Calculations on CsCu3S2 in P-3m1 (temperature: 300) with PET-MAD, anharmonic (SCPH), on a structure that the potential relaxed and DFT didn't yield a lattice anharmonicity σ at room temperature (SCPH with a machine-learned force field, zero-point effects omitted) of 0.29.
With PET-MAD, anharmonic (SCPH), on a structure that the potential relaxed and DFT didn't, we obtain for Na2SbAsSe4 in P1 (temperature: 300) a lattice anharmonicity σ at room temperature (SCPH with a machine-learned force field, zero-point effects omitted) of 0.25.